Calculated properties

When monoclinic Be1 S1 Te1 Zn1 (Cm) is calculated with GGA-PBEsol, the energy of formation is -0.57 eV/atom.